InTlS2 (I4/mcm) by GGA-PBEsol -> density of states within about 0.2 eV of the Fermi level 0.190 states/eV per atom, shear modulus (Hill average) 17.74 GPa, Young's modulus (Hill average) 43.64 GPa, elastic constant C11 54.69 GPa, elastic constant C12 16.67 GPa, elastic constant C13 9.77 GPa
ScZrGe (P4/nmm, no. 129) by BEEF-vdW -> density of states within about 0.2 eV of the Fermi level 0.742 states/eV per atom
Zr2MgAl (Cmmm) by WC -> density of states within about 0.2 eV of the Fermi level 0.812 states/eV per atom
CaPt2GaSi (I4mm, no. 107) by rMS-RPBEl -> density of states within about 0.2 eV of the Fermi level 0.532 states/eV per atom
Co2Si (Fm-3m), -1% biaxial strain in the (001) plane by LDA -> density of states within about 0.2 eV of the Fermi level 1.463 states/eV per atom, mean Fermi velocity 2.985 10⁵ m/s, spin polarisation near the Fermi level -20.94 %, largest spin moment on one atom 0.168 μB, energy relative to the unstrained cell 2.258 meV/atom, mean in-plane stress, positive in tension -3.130 GPa
Ga4AsBi3 (R3m) by HSE06 -> density of states within about 0.2 eV of the Fermi level 0.044 states/eV per atom
Ba2CuAg (R3m) by rev-vdW-DF2 -> density of states within about 0.2 eV of the Fermi level 0.655 states/eV per atom, mean Fermi velocity 3.813 10⁵ m/s
ordered LaSn0.25Ge0.75 (Cm, no. 8), (010) plane strained biaxially by -1% by HSE12s -> density of states within about 0.2 eV of the Fermi level 0.667 states/eV per atom, energy relative to the unstrained cell 2.756 meV/atom, mean in-plane stress, positive in tension -1.517 GPa